Computed values

compound & symmetry & system & theory & remark & ¹⁷O quadrupole coupling constant [MHz] & Voronoi spin population of the atom [electrons] \\
\hline
monoclinic HfO₂ & P2₁/c, no. 14 & S–Zr defect pair (S_O–Zr_Hf), charge +1, spin 1/2, on the O site with 3 Hf at a mean 2.08 Å, about C1 symmetry, nucleus: O with 3 Hf at 2.06 to 2.23 Å and 1 S at 2.35 Å, 2.35 Å from the atom with the most spin & r2SCAN on HSE06 geometries & this charge is never the stable one & -3.09 & 0.265 \\
α-quartz SiO₂ & - & Tc at the Si position, charge 0, spin 1/2, about C2 symmetry, nucleus: O with 2 Si at 1.61 to 1.62 Å, 3.44 Å from the atom with the most spin, mean of 2 alike & r2SCAN on HSE06 geometries & the ground state is unsure & -5.10 & 0.000 \\
sapphire (Al₂O₃) & - & Ca–Cl defect pair (Ca_Al–Cl_O), charge +2, spin 1, about C1 symmetry, nucleus: O with 3 Al at 1.88 to 1.95 Å, 1 O at 2.13 Å and 1 Ca at 2.18 Å, 5.85 Å from the atom with the most spin & r2SCAN on HSE06 geometries & - & -6.37 & 0.418 \\
HfZrO₄ & Pc, no. 7 & La–Ta defect pair (La_Zr–Ta_Hf), polar orthorhombic phase, Hf and Zr in alternate (001) planes, charge -1, spin 1/2, about C1 symmetry, nucleus: O with 1 Ta at 2.07 Å, 2 Zr at 2.13 to 2.25 Å and 1 Hf at 2.29 Å, 2.07 Å from the atom with the most spin & r2SCAN on HSE06 geometries & - & -1.70 & 0.027 \\